First-principles data

SrLaCuO4 (I4mm), N_O center (next to 1 Cu and 1 La), N doping level: 25% / PBE / electronic DOS in a window of about ±0.4 eV centered on the Fermi energy: 0.492 states/eV per atom
ordered W0.5Mo0.5Al5 (P312), neutral W_Al center (site 4 of 5), 36-atom simulation cell / PBEsol / electronic DOS in a window of about ±0.4 eV centered on the Fermi energy: 0.292 states/eV per atom
Ru2Ir5Co5 (P3m1) / LDA / electronic DOS in a window of about ±0.4 eV centered on the Fermi energy: 1.259 states/eV per atom / spin polarisation of the electronic states near the Fermi level: -0.96 % / max. atomic spin moment ms: 1.379 Bohr magnetons
Cu2Sb-type Fe2As, neutral V_As center, 24-atom simulation cell / PBE / electronic DOS in a window of about ±0.4 eV centered on the Fermi energy: 0.932 states/eV per atom / spin polarisation of the electronic states near the Fermi level: -41.99 % / net spin magnetisation per cell: 29.47 Bohr magnetons / max. atomic spin moment ms: 2.618 Bohr magnetons
GeSi4C (P3m1), Bi substituting for Ge, 1 in 4 / RPBE / electronic DOS in a window of about ±0.4 eV centered on the Fermi energy: 0.177 states/eV per atom
ScNi3 (Pm-3m) / WC / electronic DOS in a window of about ±0.4 eV centered on the Fermi energy: 0.951 states/eV per atom / spin polarisation of the electronic states near the Fermi level: -26.06 % / max. atomic spin moment ms: 0.224 Bohr magnetons
Pt6TiSi2 (P3), Sb_Si center (site 1 of 2), 1-in-6 replacement / r2SCAN / electronic DOS in a window of about ±0.4 eV centered on the Fermi energy: 0.276 states/eV per atom
Pt5S2Se8 (P1), V substituting for Pt (site 1 of 5), 1 in 10 / rVV10 / electronic DOS in a window of about ±0.4 eV centered on the Fermi energy: 0.302 states/eV per atom / spin polarisation of the electronic states near the Fermi level: 31.34 % / net spin magnetisation per cell: 1.532 Bohr magnetons / max. atomic spin moment ms: 1.369 Bohr magnetons
Hf2Ta2WC5 (Imm2) / PBE / electronic DOS in a window of about ±0.4 eV centered on the Fermi energy: 0.288 states/eV per atom
LiMgPtSn (F-43m), Zn_Mg center, 1-in-8 replacement / r2SCAN / electronic DOS in a window of about ±0.4 eV centered on the Fermi energy: 0.239 states/eV per atom
TaMoSe4 (P-6m2), neutral V_Mo center, 24-atom simulation cell / optB88-vdW / electronic DOS in a window of about ±0.4 eV centered on the Fermi energy: 0.706 states/eV per atom
ZrTaSi4 (F222) / RPBE / electronic DOS in a window of about ±0.4 eV centered on the Fermi energy: 0.241 states/eV per atom